Simulation summary

Formula; Symmetry; System; Method; Remark; Result
ZrSiO3; R-3, rhombohedral; -; strained cells' levels (r2SCAN, without spin-orbit coupling); -; hole deformation potential 1.8 eV
BiTeS3; P21/m; (113) surface; r2SCAN+rVV10; perhaps lowered by a distortion; γ_surf 0.1 J m⁻²
Ag2HgGeSeS3; Cm, monoclinic; carriers: electrons; HSE06 with spin-orbit coupling where it matters, over all directions; -; conduction-band effective mass 0.16 m_e
thallium zinc gallium oxide (TlZn3GaO6); R3m, rhombohedral; -; Boltzmann equation in r2SCAN; -; "coherence fraction κC/(κP + κC) at room temperature from r2SCAN BTE calculations 2.00 %; ratio of largest to smallest principal lattice thermal conductivity at room temperature from the phonon Boltzmann equation at the r²SCAN level 1.98; minimum principal component of κph(300 K) from the BTE at the r²SCAN level 9.97 W m-1 K-1; mean relative phonon linewidth at room temperature (BTE, r2SCAN) 1.60 %; mean κ_lat at room temperature obtained by solving the phonon Boltzmann equation with r2SCAN force constants 16.46 W m-1 K-1; average lattice thermal conductivity at room temperature for a grain size of 20 nm (r2SCAN) 4.57 W m-1 K-1"
calcium lead titanium oxide (CaPbTi2O6); P4/mmm, tetragonal; -; MPB, on r2SCAN with the gap of HSE06; -; shortest wavelength with anomalous dispersion in a waveguide 658 nm
RbKSbF5; Cmcm, orthorhombic; -; HSE06 hybrid DFT; -; theoretical bandgap energy 5.9 eV
Cs6Au3Hg; P21/m; -; r2SCAN meta-GGA; -; "volumetric mass density 4.77 g/cm³; formation energy with respect to competing phases 23 meV atom⁻¹; E_coh 1.74 eV atom⁻¹; DOS at EF 0.42 per eV per atom"
tungsten aluminum silicide (W3Al2Si4); C2, monoclinic; (001) surface plane; r2SCAN meta-GGA; -; work function φ 4.3 eV
intermetallic LiTaNb2; Cmmm, orthorhombic; -; r2SCAN meta-GGA; -; average volume per atom 18 Å³/atom
BaCuTe2; P21/c; -; r2SCAN meta-GGA; -; "volumetric mass density 6.26 g/cm³; formation energy with respect to competing phases 95 meV atom⁻¹; E_coh 3.63 eV atom⁻¹; DOS at EF 0.11 per eV per atom"
YZrPt6; Fm-3m; -; r2SCAN meta-GGA; -; average volume per atom 17 Å³/atom
barium indium oxide (Ba8In8O19); Cm, monoclinic; -; HSE06 hybrid DFT; -; "high-frequency dielectric constant 4.09; lowest zone-center optical phonon frequency 52 cm-1; max. Gamma-point phonon frequency (incl. LO/TO splitting) 654 cm-1; average frequency ω_avg of the polar lattice vibrations 143 cm-1"
magnesium mercury sulfide (Mg2HgS3); Fdd2, orthorhombic; -; G0W0 with spin-orbit coupling; -; theoretical bandgap energy 3.3 eV
ferropseudobrookite (FeTi2O5); -; gap: own, wavelength: 589, thickness: 500; r2SCAN+U with independent particles and r2SCAN+U's gap, where absorption reaches 1 per μm; by direct transitions alone, 0.10 eV above the indirect gap; absorption onset (α = 1 μm⁻¹) 1.56 eV
hafnium niobium carbide (HfNb3C4); C2/m, monoclinic; -; DFT (PBEsol); -; 300 K nanowire resistivity for a square cross section 8 nm on a side 32.2 micro-ohm cm
3R-AgGaO2; -; -; r2SCANh; -; static relative permittivity 10